DFT results

Q: What does DFT-r2SCAN give for Al3La2Ni12Zn2 in R32?
A: The magnetic moment is 0.0 μB/atom.

Task: estimate the DFT-PBE result for O4Tl2W in C2.
Answer: magnetic moment 0.0 μB/atom

Q: What does DFT-r2SCAN give for Li8Sr2Ga9 in R3?
A: The magnetic moment is 0.0 μB/atom.

Q: What does DFT-PBE give for Na2O6SbTa in Fm-3m?
A: The magnetic moment is 0.0 μB/atom.

Q: What does DFT-PBE give for MnSbS2Cl in Pnma?
A: The volume is 23 Å³/atom.

Task: estimate the DFT-HSE06 result for NaThFeH5 in Imm2.
Answer: computed least direct gap 1.00 eV

Task: estimate the HSEsol result for Br2ClHf in Amm2.
Answer: formation energy -1.6 eV/atom

Q: What does r2SCAN linear response give for Br2Ca3Fe2O5 in Imm2?
A: The magnon bandwidth by linear response is 141 meV, the Curie-Weiss temperature by linear response is -1243 K and the magnon speed by linear response is 51.0 km/s.

Task: estimate the DFT-r2SCAN result for HZr in Fd-3m.
Answer: density 6.04 g/cm³, energy above competing phases 133 meV/atom, cohesive energy 4.37 eV/atom and states at Fermi level 0.61 per eV per atom

Q: What does DFT-r2SCAN give for RbAgTa2O6 in Fm-3m?
A: The share of O p in the valence edge is 69 % and the share of Ag d in the valence edge is 29 %.

Q: What does DFT-r2SCAN give for Ta4W3 in I4/mmm?
A: The formation energy is -0.1 eV/atom.

Task: estimate the r2SCAN+U result for HNi3O4 in Imma.
Answer: largest atomic moment 1.66 μB, magnetisation 0.00 T and lead of parallel spins over the best other order -67 meV per magnetic atom

Task: estimate the DFT-r2SCAN result for CrRhTe2 in P-3m1.
Answer: formation energy -0.3 eV/atom

Task: estimate the DFT-r2SCAN result for Tl2CuBeF6 in Cmcm.
Answer: largest atomic moment 0.77 μB, magnetisation 0.07 T and lead of parallel spins over the best other order 0.0 meV per magnetic atom

Task: estimate the DFT-HSE06 result for Cl2IW in Amm2.
Answer: computed least direct gap 2.56 eV and density 4.17 g/cm³

Q: What does DFT-r2SCAN give for AlAs3Ca3 in Pnma?
A: The computed least direct gap is 1.08 eV.